Computed values

Calculations on a Cd-for-Sn substitution in cassiterite (SnO2) (charge -1, spin 1/2, about C2h symmetry, nucleus: Sn with 6 O at 2.01 to 2.08 Å, 3.63 Å from the atom with the most spin, mean of 4 alike) with DD-PBE0 on HSE06 geometries (remark: the isotropic part lacks core polarization) yield an isotropic ¹¹⁹Sn hyperfine coupling constant A_iso of 70.4 MHz and an anisotropic ¹¹⁹Sn hyperfine coupling constant b (A∥ = a + 2b) of -1.56 MHz.

Calculations on a pair made of a Sn-for-Ga substitution and a Ca-for-Ga substitution in β-Ga2O3 (charge +1, spin 1/2, on the Ga site with 6 O at a mean 2.00 Å and the Ga site with 6 O at a mean 2.00 Å, about C1 symmetry, nucleus: Sn with 6 O at 2.02 to 2.10 Å, part of the defect, 5.03 Å from the atom with the most spin) with hybrid DFT (HSE06) (remark: the isotropic part lacks core polarization) yield an isotropic ¹¹⁹Sn hyperfine coupling constant A_iso of 3.24 MHz and an anisotropic ¹¹⁹Sn hyperfine coupling constant b (A∥ = a + 2b) of -0.30 MHz.

With PBEsol on HSE06 geometries, we obtain for a pair made of interstitial Ni and a substitutional Sn impurity in diamond cubic Si (Fd-3m, cubic) (charge +1, spin 1/2, about Cs symmetry, nucleus: Sn with 4 Si at 2.51 to 2.66 Å and 1 Ni at 2.52 Å, part of the defect, 2.52 Å from the atom with the most spin) (remark: sensitive to the k-mesh; the isotropic part lacks core polarization) an isotropic ¹¹⁹Sn hyperfine coupling constant A_iso of -13.2 MHz and an anisotropic ¹¹⁹Sn hyperfine coupling constant b (A∥ = a + 2b) of -62.8 MHz.

Calculations on Ca on Ga's site next to Sn on Ga's site in wurtzite GaN (P63mc) (charge +1, spin 1/2, about C1 symmetry, nucleus: Sn with 4 N at 2.00 to 2.05 Å, part of the defect, 4.9 Å from the atom with the most spin) with r2SCAN on HSE06 geometries (remark: rough, as it's sensitive to the k-mesh; the isotropic part lacks core polarization) yield an isotropic ¹¹⁹Sn hyperfine coupling constant A_iso of 2.30 MHz and an anisotropic ¹¹⁹Sn hyperfine coupling constant b (A∥ = a + 2b) of -0.18 MHz.

With hybrid DFT (HSE06), we obtain for F on O's site next to Sn on Hf's site in monoclinic HfO2 (P21/c) (charge 0, spin 1/2, on the O site with 3 Hf at a mean 2.08 Å, about C1 symmetry, nucleus: Sn with 5 O at 2.05 to 2.32 Å and 1 F at 2.34 Å, part of the defect and with the most spin) (remark: this charge is never the stable one; the isotropic part lacks core polarization) an isotropic ¹¹⁹Sn hyperfine coupling constant A_iso of -25509 MHz and an anisotropic ¹¹⁹Sn hyperfine coupling constant b (A∥ = a + 2b) of -96.4 MHz.

With DD-PBE0 on HSE06 geometries, we obtain for a pair made of a Sn-for-Ga substitution and a N-for-As substitution in zinc-blende GaAs (F-43m, cubic) (charge 0, spin 1/2, about C3v symmetry, nucleus: Sn with 1 N at 2.37 Å and 3 As at 2.67 to 2.68 Å, part of the defect, 2.37 Å from the atom with the most spin) (remark: a mean over unlike nuclei or directions; the isotropic part lacks core polarization) an isotropic ¹¹⁹Sn hyperfine coupling constant A_iso of -7544 MHz and an anisotropic ¹¹⁹Sn hyperfine coupling constant b (A∥ = a + 2b) of -28.6 MHz.

Calculations on a pair made of a Sn-for-Zn substitution and an Ag-for-Zn substitution in wurtzite ZnO (P63mc, hexagonal) (charge +2, spin 1/2, about C1 symmetry, nucleus: Sn with 5 O at 1.96 to 2.15 Å, part of the defect, 3.24 Å from the atom with the most spin) with PBEsol on HSE06 geometries (remark: the isotropic part lacks core polarization) yield an isotropic ¹¹⁹Sn hyperfine coupling constant A_iso of 29.7 MHz and an anisotropic ¹¹⁹Sn hyperfine coupling constant b (A∥ = a + 2b) of 0.48 MHz.

With DD-PBE0 on HSE06 geometries, we obtain for a pair made of a native O interstitial and a Sn-for-In substitution in bixbyite In2O3 (Ia-3, cubic) (charge 0, spin 1/2, on the In site with 6 O at a mean 2.19 Å, about C1 symmetry, nucleus: Sn with 7 O at 2.04 to 2.22 Å, part of the defect, 2.04 Å from the atom with the most spin) (remark: this charge is never the stable one; the isotropic part lacks core polarization) an isotropic ¹¹⁹Sn hyperfine coupling constant A_iso of 302 MHz and an anisotropic ¹¹⁹Sn hyperfine coupling constant b (A∥ = a + 2b) of 8.55 MHz.